Simulation summary

Co5Pd3 (I4/mmm, no. 139), point defect Ni_Co (next to 8 Co and 4 Pd), 20% Ni | PBEsol | N(E) within ~0.4 eV of EF 1.189 states/eV per atom | degree of spin polarisation around EF -72.69 % | total spin moment ms of the cell 9.018 μ_B | max. atomic spin moment ms 1.848 μ_B
Mg4Pd2Sn5 (P2/m, no. 10), point defect Sb_Sn (site 2 of 3), 1 in 15 | r2SCAN (remark: doubtful: the cells may differ in a second way, such as a distortion that only some of them made, so their differences needn't come from the stated change) | N(E) within ~0.4 eV of EF 0.374 states/eV per atom
Al4CoPtRu2 (P4/mmm, no. 123), point defect Fe_Ru (site 1 of 2), 1 in 8 | PBEsol | N(E) within ~0.4 eV of EF 0.494 states/eV per atom | degree of spin polarisation around EF 0.09 % | total spin moment ms of the cell 0.398 μ_B | max. atomic spin moment ms 0.136 μ_B
CaInZn (P31m, no. 157), neutral point defect V_In (next to 6 Ca and 3 Zn), 27-atom cell | r²SCAN+rVV10 | N(E) within ~0.4 eV of EF 0.505 states/eV per atom
La2Rh4InSn3 (P-4m2), neutral In interstitial, 30-atom cell | PBEsol | N(E) within ~0.4 eV of EF 0.602 states/eV per atom
Fe5Hf6Ni (C2/m, no. 12) | EV93 | N(E) within ~0.4 eV of EF 0.646 states/eV per atom
cubic scandium nitride, neutral point defect N_i, 32-atom cell | LAK (remark: doubtful: a missing or small moment may come from starting with too little spin, or none) | N(E) within ~0.4 eV of EF 0.152 states/eV per atom
Y4Ag2InGa (R-3m), neutral Y vacancy (14-fold site), 32-atom cell | optPBE-vdW | N(E) within ~0.4 eV of EF 0.725 states/eV per atom
Bi3Se4 (R-3m, no. 166) | HSE06+D3(BJ) | N(E) within ~0.4 eV of EF 0.307 states/eV per atom
Ta2MoCo9 (P-3m1) | r²SCAN+rVV10 | N(E) within ~0.4 eV of EF 0.780 states/eV per atom
Ge5Nb2SiTi (C2, no. 5) | HSE03 | N(E) within ~0.4 eV of EF 0.262 states/eV per atom | TiNb2Ge6–TiNb2Si6 mixing energy (C222 endmembers as reference) 10.27 meV per atom
AgMgPtZr (F-43m, no. 216), point defect Hf_Zr, 1 in 8 | BEEF-vdW | N(E) within ~0.4 eV of EF 0.653 states/eV per atom
NiTa3 (Pm-3n, no. 223), point defect Fe_Ni, 1 in 8 | r2SCAN | N(E) within ~0.4 eV of EF 0.870 states/eV per atom
Ba3Sr3SnPb2Ge3 (C2) | TM | N(E) within ~0.4 eV of EF 0.461 states/eV per atom
Bi2Te3-type In2Te3 (R-3m), Au substituting for In, 12.5% Au | rVV10 | N(E) within ~0.4 eV of EF 0.458 states/eV per atom
AsGaPt5 (P4/mmm, no. 123), point defect Sn_As, 1 in 4 | PBEsol | N(E) within ~0.4 eV of EF 0.310 states/eV per atom